Computed values

Crystal & Case & Functional & Remark & log10 of the rate constant from the adsorbed state in s⁻¹ at 250 °C \\
\hline
amorphous SiO$_2$ film surface with an areal OH density of 4.1/nm² & reaction O-[C5H13O2Si]* + Hf(NMe2)4 → O-Hf(NMe2)3* + [C5H13O2Si]NMe2 (Hf(NMe2)4 = tetrakis(dimethylamido)hafnium) at a full inhibitor layer of trimethoxy(propyl)silane (bound by Si(nPr)(OMe)3 + H* → SiC5H13O2* + CH4O; 2.8 per nm²), supercell area 1.45 nm², p$_{gas}$ = 10 Pa & transition-state theory on HSE06-D3(BJ)//r2SCAN+rVV10 & not checked against measurements; one patch of a glass that a learned potential made; the slab has a lower form; with estimated vibrations & -19.7 \\
amorphous Si3N4 with 4.3 NH2 and 4.3 NH per nm² & reaction N-H* + HfCl4 → N-HfCl3* + HCl at a full inhibitor layer of butyltrihydroxysilane (bound by Si(nBu)(OH)3 + NH2* → SiC4H11O3* + NH3; 3.4 per nm²), 1.16 nm² cell, gas at 10 Pa & transition-state theory on ωB97M-V//r2SCAN+rVV10 & not checked against measurements; an unconfirmed saddle; its edge-sharing tetrahedra may be unusually reactive; one patch of a glass that a learned potential made; the slab has a lower form; with estimated vibrations & -10.0 \\